{"compound": "WC-type NbN", "space_group": "P-6m2, hexagonal", "system": "ε_biax = -3.6% in the (10-10) plane", "method": "PET-OMat-S (machine-learned potential)", "remark": "without LO-TO splitting", "highest optical phonon frequency at Γ [cm⁻¹]": 615}